First-principles data

[transition-state theory on r2SCAN+rVV10] SiO2(101) (α-cristobalite, 4.9 single silanols/nm²), reaction O-SiH(NMe2)2* + NH2 → O-SiH(NMe2)(NMeCH2)* + NH3 (hydrogen abstraction by a radical; following O-H* + SiH(NMe2)3 → O-SiH(NMe2)2* + HNMe2; the grafted Si is bonded to one O of the surface), 1.63 nm² supercell (remark: not checked against measurements; depends by tenths of an eV on whether the radical is hydrogen-bonded; depends on whether the radical takes a hydrogen bond): base-10 logarithm of the forward reaction rate (s⁻¹ per vacant site) for the gaseous reactant at 1 Torr and 100 °C = 4.3, base-10 logarithm of the forward reaction rate (s⁻¹ per vacant site) for the gaseous reactant at 1 Torr and 200 °C = 4.0, base-10 logarithm of the forward reaction rate (s⁻¹ per vacant site) for the gaseous reactant at 1 Torr and 300 °C = 3.9, base-10 logarithm of the forward reaction rate (s⁻¹ per vacant site) for the gaseous reactant at 1 Torr and 400 °C = 3.8, log10 surface reaction rate constant (s⁻¹, from the adsorbed state, 100 °C) = 11.5, log10 surface reaction rate constant (s⁻¹, from the adsorbed state, 200 °C) = 11.7
[transition-state theory on HSE06-D3(BJ)//r2SCAN+rVV10 with a CCSD(T) cluster correction] Si(110)-H surface, reaction SnCl4(g) + H* → SnCl3* + HCl(g) (exchange with a surface group; the two bonds swap partners) at a surface Si atom, 1.25 nm² surface cell (remark: not checked against measurements): log₁₀ of the rate of crossing the barrier from the gas, per free site, in s⁻¹, at p = 1 Torr and T = 400 °C = -11.3, log₁₀ of the rate of crossing the barrier from the gas, per free site, in s⁻¹, at p = 1 Torr and T = 600 °C = -8.1, log₁₀ of the rate of crossing the barrier from the gas, per free site, in s⁻¹, at p = 1 Torr and T = 800 °C = -6.1, log₁₀ of the rate of crossing the barrier from the gas, per free site, in s⁻¹, at p = 1 Torr and T = 1000 °C = -4.7, log10 k_ads→TS (k in s⁻¹) at 400 °C = -2.9, log10 k_ads→TS (k in s⁻¹) at 600 °C = 0.8